{"formula": "Al9Rh3La2", "sg": "C2/c", "xc": "r2SCAN meta-GGA", "bare plasma frequency ωpl [eV]": 2.93, "root-mean-square Fermi velocity [×10⁵ m/s]": 3.85, "λ × ρ0 [×10⁻¹⁶ Ω m²]": 23.6, "smallest principal plasma frequency [eV]": 2.17, "maximum plasma frequency [eV]": 3.42, "ρλ along the most favorable axis [×10⁻¹⁶ Ω m²]": 18.1}
{"formula": "Ir4NiSc5", "sg": "P4/mmm", "xc": "r2SCAN meta-GGA", "bare plasma frequency ωpl [eV]": 3.76, "root-mean-square Fermi velocity [×10⁵ m/s]": 5.41, "λ × ρ0 [×10⁻¹⁶ Ω m²]": 20.7, "smallest principal plasma frequency [eV]": 3.61, "maximum plasma frequency [eV]": 4.06, "ρλ along the most favorable axis [×10⁻¹⁶ Ω m²]": 19.7}
{"formula": "NiIr2", "sg": "P-3m1", "xc": "r2SCAN meta-GGA", "bare plasma frequency ωpl [eV]": 6.82, "root-mean-square Fermi velocity [×10⁵ m/s]": 4.73, "λ × ρ0 [×10⁻¹⁶ Ω m²]": 5.69, "smallest principal plasma frequency [eV]": 5.54, "maximum plasma frequency [eV]": 7.37, "ρλ along the most favorable axis [×10⁻¹⁶ Ω m²]": 4.88}
{"formula": "CuPd2Ca4", "sg": "Cm", "xc": "r2SCAN meta-GGA", "bare plasma frequency ωpl [eV]": 2.78, "root-mean-square Fermi velocity [×10⁵ m/s]": 4.54, "λ × ρ0 [×10⁻¹⁶ Ω m²]": 31.1, "smallest principal plasma frequency [eV]": 2.45, "maximum plasma frequency [eV]": 3.15, "ρλ along the most favorable axis [×10⁻¹⁶ Ω m²]": 25.3}
{"formula": "SnY2Ge2", "sg": "P4/mbm", "xc": "r2SCAN meta-GGA", "bare plasma frequency ωpl [eV]": 3.61, "root-mean-square Fermi velocity [×10⁵ m/s]": 5.33, "λ × ρ0 [×10⁻¹⁶ Ω m²]": 22.1, "smallest principal plasma frequency [eV]": 3.31, "maximum plasma frequency [eV]": 3.74, "ρλ along the most favorable axis [×10⁻¹⁶ Ω m²]": 21.3}
{"formula": "Ca3Ag6In5", "sg": "Immm", "xc": "r2SCAN meta-GGA", "bare plasma frequency ωpl [eV]": 4.30, "root-mean-square Fermi velocity [×10⁵ m/s]": 6.20, "λ × ρ0 [×10⁻¹⁶ Ω m²]": 17.7, "smallest principal plasma frequency [eV]": 3.98, "maximum plasma frequency [eV]": 4.66, "ρλ along the most favorable axis [×10⁻¹⁶ Ω m²]": 15.0}
{"formula": "Pt3PdMg", "sg": "P2_1/m", "xc": "r2SCAN meta-GGA", "bare plasma frequency ωpl [eV]": 2.83, "root-mean-square Fermi velocity [×10⁵ m/s]": 2.42, "λ × ρ0 [×10⁻¹⁶ Ω m²]": 18.2, "smallest principal plasma frequency [eV]": 2.62, "maximum plasma frequency [eV]": 2.96, "ρλ along the most favorable axis [×10⁻¹⁶ Ω m²]": 17.2}
{"formula": "Zr4MgSe8", "sg": "C2/m", "xc": "r2SCAN meta-GGA", "bare plasma frequency ωpl [eV]": 2.94, "root-mean-square Fermi velocity [×10⁵ m/s]": 4.64, "λ × ρ0 [×10⁻¹⁶ Ω m²]": 27.3, "smallest principal plasma frequency [eV]": 0.84, "maximum plasma frequency [eV]": 3.61, "ρλ along the most favorable axis [×10⁻¹⁶ Ω m²]": 18.0}
{"formula": "ordered VW0.5Mo0.5", "sg": "F-43m", "xc": "r2SCAN meta-GGA", "bare plasma frequency ωpl [eV]": 7.25, "root-mean-square Fermi velocity [×10⁵ m/s]": 5.53, "λ × ρ0 [×10⁻¹⁶ Ω m²]": 6.04}
{"formula": "GaSc2B2", "sg": "Cmmm", "xc": "r2SCAN meta-GGA", "bare plasma frequency ωpl [eV]": 4.07, "root-mean-square Fermi velocity [×10⁵ m/s]": 5.61, "λ × ρ0 [×10⁻¹⁶ Ω m²]": 17.7, "smallest principal plasma frequency [eV]": 3.34, "maximum plasma frequency [eV]": 5.07, "ρλ along the most favorable axis [×10⁻¹⁶ Ω m²]": 11.8}
{"formula": "Cu3CoTi8", "sg": "P4/mmm", "xc": "r2SCAN meta-GGA", "bare plasma frequency ωpl [eV]": 3.21, "root-mean-square Fermi velocity [×10⁵ m/s]": 3.28, "λ × ρ0 [×10⁻¹⁶ Ω m²]": 16.8, "smallest principal plasma frequency [eV]": 1.79, "maximum plasma frequency [eV]": 3.72, "ρλ along the most favorable axis [×10⁻¹⁶ Ω m²]": 12.3}
{"formula": "Ru5VTa4", "sg": "P4/mmm", "xc": "r2SCAN meta-GGA", "bare plasma frequency ωpl [eV]": 4.75, "root-mean-square Fermi velocity [×10⁵ m/s]": 3.93, "λ × ρ0 [×10⁻¹⁶ Ω m²]": 9.86, "smallest principal plasma frequency [eV]": 3.54, "maximum plasma frequency [eV]": 5.25, "ρλ along the most favorable axis [×10⁻¹⁶ Ω m²]": 8.34}